Pb₂Si₄CGe₅ (space group P3m1, no. 156)
functional: r2SCAN meta-GGA
density of states within about 0.4 eV of the Fermi level: 0.301 states/eV per atom

Ge₂Sc₂Te₅ (space group P3̄m1, no. 164), P3̄m1 ordering, 14% unlike pairs
functional: SCAN
density of states within about 0.4 eV of the Fermi level: 0.193 states/eV per atom

Fe₅TiO₈ (space group R3̄m, no. 166), with the lattice vectors of Fe₅NiO₈
functional: GGA-PBE
remark: doubtful
density of states within about 0.4 eV of the Fermi level: 1.058 states/eV per atom
spin polarisation near the Fermi level: -22.13 %

ordered W₀.₅Mo₀.₅PI (space group Pmc2₁, no. 26)
functional: optB88-vdW
density of states within about 0.4 eV of the Fermi level: 0.588 states/eV per atom